Computed values

[r2SCAN meta-GGA] CaAs2P in P-1, (10-1) surface: work function = 4.61 eV
[r2SCAN meta-GGA] tetragonal Ta-Al compound TaAl in P4/mmm, (1 0 1) face: work function = 4.68 eV